{"compound": "Si2NCl5", "space_group": "P2_1/c, No. 14", "method": "HSE06", "calculated direct gap Eg^dir [eV]": 6.76, "calculated fundamental gap including spin–orbit effects [eV]": 6.75}
{"compound": "SrPO3F", "space_group": "P2_1/c, No. 14", "method": "HSE06", "calculated direct gap Eg^dir [eV]": 7.56, "calculated fundamental gap including spin–orbit effects [eV]": 7.43}
{"compound": "CrSi2", "space_group": "Fddd, No. 70", "method": "r2SCAN", "calculated direct gap Eg^dir [eV]": 0.58, "observed": "CrSi2 (P6222): smallest direct gap = 0.67 eV (optical absorption)"}
{"compound": "UIn2TlCl8", "space_group": "P2/m, No. 10", "method": "r2SCAN+rVV10", "calculated direct gap Eg^dir [eV]": 0.61, "calculated fundamental gap including spin–orbit effects [eV]": 0.53}